1. Sc2RhGe2 (P4/mbm): r2SCAN meta-GGA n(Sc 3d) per atom summed over filled states 1.9, occupied Sc 3d band center relative to the Fermi level -2.06 eV, n(Rh 4d) per atom summed over filled states 8.4, occupied Rh 4d band center relative to the Fermi level -2.68 eV, n(Ge 4s) per atom summed over filled states 1.3, occupied Ge 4s band center relative to the Fermi level -9.32 eV
2. C₆H₁₆N₆O₁₀Zn (C2/c): r²SCAN+rVV10 n(N 2p) per atom summed over filled states 4.2, occupied N 2p band centre relative to the VBM -4.86 eV, n(H 1s) per atom summed over filled states 0.5, occupied H 1s band centre relative to the VBM -7.29 eV
3. CeThSn₆ (P4/mmm): r2SCAN meta-GGA n(Th 5f) per atom summed over filled states 0.7, occupied Th 5f band center relative to the Fermi level -1.10 eV, n(Sn 5s) per atom summed over filled states 1.5, occupied Sn 5s band center relative to the Fermi level -7.12 eV, n(Sn 5p) per atom summed over filled states 2.4, occupied Sn 5p band center relative to the Fermi level -2.93 eV
4. La₇Pt₅Ag (Cmcm): r2SCAN meta-GGA n(Ag 4d) per atom summed over filled states 9.7, occupied Ag 4d band center relative to the Fermi level -5.17 eV
5. HfSiSe (hafnium silicon selenide) (P4/nmm): r2SCAN meta-GGA n(Hf 5d) per atom summed over filled states 3.0, n(Si 3p) per atom summed over filled states 2.9, n(Se 4p) per atom summed over filled states 4.5, occupied Se 4p band center relative to the Fermi level -3.87 eV
6. Fe₃PtAs₈ (P2/m): r2SCAN meta-GGA n(As 4p) per atom summed over filled states 3.4, occupied As 4p band center relative to the Fermi level -3.73 eV
7. Ca₂NiIr₃Ge₄ (P4̄m2): r2SCAN meta-GGA n(Ge 4p) per atom summed over filled states 3.0, occupied Ge 4p band center relative to the Fermi level -4.02 eV
8. Hf₆IrSn (R3̄): r2SCAN meta-GGA n(Sn 5p) per atom summed over filled states 3.0, occupied Sn 5p band center relative to the Fermi level -3.29 eV
9. Rh₂Ir₇Pt (P1̄): r2SCAN meta-GGA n(Rh 4d) per atom summed over filled states 8.2, occupied Rh 4d band center relative to the Fermi level -3.37 eV, n(Ir 5d) per atom summed over filled states 7.8, occupied Ir 5d band center relative to the Fermi level -3.84 eV, n(Pt 5d) per atom summed over filled states 8.8, occupied Pt 5d band center relative to the Fermi level -4.41 eV
10. Sr₂GaGe (Amm2): r2SCAN meta-GGA n(Ga 4s) per atom summed over filled states 1.4, occupied Ga 4s band center relative to the Fermi level -5.78 eV, n(Ga 4p) per atom summed over filled states 2.8, occupied Ga 4p band center relative to the Fermi level -1.54 eV, n(Ge 4s) per atom summed over filled states 1.5, occupied Ge 4s band center relative to the Fermi level -7.91 eV
11. Li₂Tl₃InI₆ (C2/m): r²SCAN+rVV10 n(Tl 6s) per atom summed over filled states 2.0, occupied Tl 6s band centre relative to the VBM -4.93 eV, n(Tl 6p) per atom summed over filled states 1.0, n(In 5s) per atom summed over filled states 1.9, occupied In 5s band centre relative to the VBM -3.01 eV, n(In 5p) per atom summed over filled states 1.0
12. Sr2IrAuAl4 (Amm2): r2SCAN meta-GGA n(Ir 5d) per atom summed over filled states 8.4, occupied Ir 5d band center relative to the Fermi level -2.88 eV, n(Au 5d) per atom summed over filled states 9.6, occupied Au 5d band center relative to the Fermi level -5.78 eV, n(Al 3p) per atom summed over filled states 2.5, occupied Al 3p band center relative to the Fermi level -2.86 eV